Calculated properties

crystal  symmetry  method  result
tetragonal mercury bismuth phosphide Hg₃Bi₂P₄  No. 123  r2SCAN+rVV10  theoretical band gap Eg 0.00 eV
rhombohedral zirconium sulfide Zr₂S₅  No. 166  r2SCAN+rVV10  mean atomic volume 23.7 A^3/atom
(001)-oriented tetragonal erbium chromium cobalt silicide ErCrCoSi₂ surface  No. 129  r2SCAN meta-GGA  surface energy σ 2.16 J m⁻²
orthorhombic strontium manganese hafnium nitride SrMn₃HfN₅  No. 63  HSE06 hybrid DFT  theoretical band gap Eg 0.00 eV
monoclinic nickel manganese telluride NiMnTe₃  No. 8  r2SCAN+rVV10  magnetic moment per atom 0.00 Bohr magnetons per atom
monoclinic intermetallic PtHg  No. 12  r2SCAN meta-GGA  volumetric mass density 16.78 g cm⁻³; E_hull (compound itself excluded from the hull) 97 meV per atom; crystal binding energy relative to isolated atoms 3.09 eV per atom; N(EF) 0.45 per eV per atom
Mn2TiWO6  P1  HSE06 hybrid DFT  magnetic moment per atom 0.00 Bohr magnetons per atom
tetragonal yttrium gold fluoride YAuF₆  No. 130  r2SCAN+rVV10  volumetric mass density 6.33 g cm⁻³; E_hull (compound itself excluded from the hull) 13 meV per atom; crystal binding energy relative to isolated atoms 4.53 eV per atom